{"compound": "low-density amorphous InGaZnO4 (4.75 g/cm³)", "system": "O atom (neighbours Zn at 1.86 Å (which has 3 O), Zn at 1.95 Å (4 O), In at 2.05 Å (5 O); 2.68 Å from the defect) at interstitial H (charge 0; as H on metal; nearest metals Zn at 1.6 Å, In at 2.1 Å, Zn at 3.2 Å, In at 3.5 Å and Ga at 3.6 Å)", "method": "r²SCAN", "remark": "a learned potential made the glass; the structure isn't a minimum in HSE06; this form is never the stable one in HSE06", "s contribution to the local spin moment in the PAW sphere [electrons]": 0.003, "p component of the local spin magnetization in the PAW sphere [electrons]": 0.130}